DFT results

AlSiCN (space group Pmc2₁, No. 26) by derived from diffusion Monte Carlo on cohesion (with LDA's fixed nodes) and from the RPA on formation and cohesion (on r2SCAN's orbitals) → shortfall of the RPA's cohesive energy 0.29 eV per atom
Ba3Si6O9N4 (space group P3) by derived from diffusion Monte Carlo on cohesion (with LDA's fixed nodes) and from the RPA on formation and cohesion (on r2SCAN's orbitals) → shortfall of the RPA's cohesive energy 0.27 eV per atom
cyclodecasulfur (sulfur) (space group C2/c, No. 15) by derived from diffusion Monte Carlo on cohesion (with LDA's fixed nodes) and from the RPA on formation and cohesion (on r2SCAN's orbitals) → shortfall of the RPA's cohesive energy 0.12 eV per atom
Li₂SiO₃ (lithium metasilicate) (space group Cmc2₁, No. 36) by derived from diffusion Monte Carlo on cohesion (with LDA's fixed nodes) and from the RPA on formation and cohesion (on r2SCAN's orbitals) → shortfall of the RPA's cohesive energy 0.28 eV per atom
α-AlF3 (space group R-3c) by derived from diffusion Monte Carlo on cohesion (with LDA's fixed nodes) and from the RPA on formation and cohesion (on r2SCAN's orbitals) → shortfall of the RPA's cohesive energy 0.25 eV per atom